Compound; Case; Method; Remark; Transition level above valence band of 4H-SiC (0/-1) [eV]
V_Si near the interface of SiO2 on the polar faces of 4H-SiC; 0.7 Å into the 4H-SiC from interface 1, the Si face, (0001), of 4H-SiC against SiO2, at a site bonded to 3 C + 1 O; TASK; "one site in one model; a metastable level in HSE06; the defect moves or rebonds away from this site; includes a wider rearrangement of the stack; its rebonding leaves an atom further out short of a bond; a broken-symmetry spin state; the same calculation in HSE06 missed its lab check"; 1.40